Task: estimate the r2SCAN+rVV10 result for AgCuIn2Te2Se2 (C2) (at 300 K).
Answer: lattice thermal conductivity κL in the a direction 2.1 W m⁻¹ K⁻¹, LTC along the b-axis 1.8 W m⁻¹ K⁻¹ and κL along c 2.2 W m⁻¹ K⁻¹